DFT results

With PBEsol, we obtain for a (010) slab of F1 N5 Y6 (approximately 10 Å thick, {110} in cubic notation, with indium replacing the outermost yttrium) an avg. NN distance rNN of 2.304 angstrom, a distance between the outermost atomic planes of 8.935 angstrom and a nearest-neighbour separation between a substitutional atom and the host film of 2.443 angstrom.